DFT results

HSE06 ΔSCF on r2SCAN geometries predicts that a Ga atom (neighbours O at 1.79, 1.83 and 1.88 Å; H at 1.64 Å; nearest metal Ga at 2.94 Å; 1.64 Å from the defect) at an O vacancy holding one H (charge -1; as H on metal; the missing O was bonded to 1 In, 2 Ga and 1 Zn; nearest metals Zn at 1.8 Å, Ga at 2.2 Å, Ga at 2.4 Å, In at 2.5 Å and Ga at 2.9 Å) in amorphous InGaZnO4 (remark: not checked against measurements; a learned potential made the glass; it may ionize in a larger cell; metals trap two of the electrons, and in HSE06 such forms are almost never as stable as charge +1; includes a lasting rearrangement of the glass; without the cell's charged background, about 0.2 eV higher per unit of positive charge) has a Ga 2p BE shift vs. mean Ga BE of the defect-free film of 0.01 eV.